Computed values

Within r²SCAN-L, cubic HfRhPdSn (F4̄3m) is found to have an electronic density of states near the Fermi level (within about 0.2 eV) of 0.578 states/eV per atom and a ⟨vF⟩ of 4.003 10⁵ m/s.

trigonal HfZrPtSe₆ (P3m1) was studied in r²SCAN+D3(BJ), where its ΔHf equals -1.2 eV atom⁻¹.

hexagonal Ti₆CN₅ (P6̄m2) was studied in r²SCAN, where its ΔHf equals -1.4 eV atom⁻¹.

Within HISS, cubic LuCu₄In (F4̄3m) is found to have an electronic density of states near the Fermi level (within about 0.2 eV) of 0.080 states/eV per atom.

Within GGA-PBEsol, rhombohedral RbRhTe₂ (R3m) (remark: without LO-TO splitting) is found to have a highest-frequency Γ mode without LO–TO splitting of 203 cm-1.

cubic Sn₃Si₅ (P4̄3m) was studied in GGA-PBEsol, where its mean atomic volume equals 25 Å³ per atom.

Sc2Hf2O7 (C2/m) was studied in r²SCAN+D3(BJ)-ATM (remark: doubtful), where its conduction-band effective mass equals 0.63 mₑ.

cubic AlVO₄ (Fd3̄m) was studied in r²SCAN, where its D_calc equals 3.599 g/cm^3, its average nearest-neighbor distance ⟨dNN⟩ equals 1.724 Å, its cell length a equals 8.061 Å and its average nearest-neighbor distance at the 8-coordinate Al site equals 2.562 Å.

cubic AlScIrPt (F4̄3m) was studied in DFT-LDA, where its mean atomic volume equals 15 Å³ per atom.

hexagonal Pd₂Te (P6₃/mmc) was studied in r²SCAN, where its D_calc equals 9.660 g/cm^3, its average nearest-neighbor distance ⟨dNN⟩ equals 2.698 Å, its cell length a equals 3.958 Å, its unit cell dimension c equals 8.629 Å and its average nearest-neighbor distance at the 7-coordinate Pd site equals 2.725 Å.

hexagonal Zr₆CuP₂ (P6̄2m) was studied in GGA-PBEsol, where its lowest ω_opt(Γ) (< 0 if imaginary) equals 117.0 cm-1, its e-ph resistivity at 300 K (I ∥ ab) equals 97.41 μΩ·cm, its c-axis resistivity due to electron-phonon scattering at 300 K equals 42.14 μΩ·cm, its electron-phonon coupling strength λ equals 0.582 and its mean free path le of conduction electrons at 300 K equals 2.319 nm.

Within GGA-PBEsol, rhombohedral MgHg₂ZnSe₄ (R3m) (+2.4% axial strain in the [0001] direction) (remark: without LO-TO splitting) is found to have a highest-frequency Γ mode without LO–TO splitting of 283 cm-1.

Within DFT-LDA, rock-salt HfN (Fm3̄m) is found to have an electronic density of states near the Fermi level (within about 0.2 eV) of 0.287 states/eV per atom and a ⟨vF⟩ of 11.38 10⁵ m/s.

orthorhombic Cd₇S₃Te₄ (Imm2) was studied in BLYP (remark: doubtful: it includes the strain energy of another functional's geometry), where its ΔHf equals -0.6 eV atom⁻¹.

tetragonal Bi₂O₂Se (I4/mmm) (+3% biaxial strain in (100), no Poisson relaxation) was studied in HSE, where its average nearest-neighbor distance ⟨dNN⟩ equals 2.527 Å, its shortest O–neighbor distance in the first coordination shell equals 2.317 Å and its longest O bond length in the first coordination shell equals 2.348 Å.

Within DFT-LDA, tetragonal Cu₂AlGaTe₄ (I4̄) (remark: without LO-TO splitting) is found to have a highest-frequency Γ mode without LO–TO splitting of 308 cm-1.

Within GGA-PBEsol, orthorhombic La₄PtIn₃ (Pmm2) is found to have a ΔHf of -0.6 eV atom⁻¹.

Within r²SCAN, monoclinic Sn₂Si₃C₃ (Pm) (+0.5% biaxial strain parallel to (100)) is found to have a lowest ω_opt(Γ) (< 0 if imaginary) of 77.58 cm-1.

NiPt (R-3m) (+2.25% biaxial strain in the (10-10) plane, other dimensions held) was studied in PBEsol+DMFT, where its calculated Eg equals 0.0 eV. As measured, unstrained Pt0.5Ni0.5 (alloy, disordered fcc, Fm-3m) has a band gap of 0 eV (a metal, no gap).

orthorhombic LuCuOS (Cmme) was studied in r²SCAN, where its calculated lowest direct bandgap equals 1.339 eV.

cubic NiAgAl₂ (Fm3̄m) was studied in GGA-PBEsol, where its elastic Debye temperature θD equals 353.5 K.

LiBaScAs2 (I-4m2) was studied in HSE, where its ΔHf equals -1.3 eV atom⁻¹.

Within rVV10, monoclinic VSi₂I₆ (C2/m) is found to have a conduction-band effective mass of 0.40 mₑ.

GaAl2P3 (I-4m2) (+1.2% uniaxial strain along [001]) was studied in r²SCAN, where its strain energy Es equals 0.868 meV/atom and its applied uniaxial stress (σ > 0 for tension) equals 1.184 GPa.